DFT results

gas-phase abstraction Ru(dmbd)(CO)3 + F → Ru(CH3C(CH2)C(CH2)CH2)(CO)3 + HF, dmbd: 2,3-dimethylbutadiene by ωB97X-D3(BJ) -> Hirshfeld stockholder charge on the first product's ruthenium atom 0.29 e, newly formed F–H bond distance in product 2 0.93 Å, MBO(F–H) for the new bond in the second product 0.97, Hirshfeld charge at the F center of the second product -0.22 e
gas-phase abstraction Ru(cymene)(tmm) + F → Ru(cyclo[C(CH(CH3)2)CHCHC(CH2)CHCH])(tmm) + HF, cymene: p-cymene, tmm: trimethylenemethane by ωB97X-D3(BJ) -> Hirshfeld stockholder charge on the first product's ruthenium atom 0.35 e, newly formed F–H bond distance in product 2 0.93 Å, MBO(F–H) for the new bond in the second product 0.97, Hirshfeld charge at the F center of the second product -0.22 e
the gas-phase abstraction Ru(CH2CHCH2)2(cod) + CH3 → Ru(cyclo[CH2CH2CHCHCH2CHCHCH])(CH2CHCH2)2 + CH4, cod: 1,5-cyclooctadiene by ωB97X-D3(BJ) -> Hirshfeld stockholder charge on the first product's ruthenium atom 0.39 e, newly formed C–H bond distance in product 2 1.10 Å, MBO(C–H) for the new bond in the second product 1.00, Hirshfeld charge at the C center of the second product -0.17 e
gas-phase abstraction Ru(Me-amd)2(CO)2 + CH3 → Ru(CH3NC(CH3)NCH2)(Me-amd)(CO)2 + CH4, Me-amd: N,N'-dimethylacetamidinate by ωB97X-D3(BJ) -> Hirshfeld stockholder charge on the first product's ruthenium atom 0.42 e, newly formed C–H bond distance in product 2 1.10 Å, MBO(C–H) for the new bond in the second product 1.00, Hirshfeld charge at the C center of the second product -0.17 e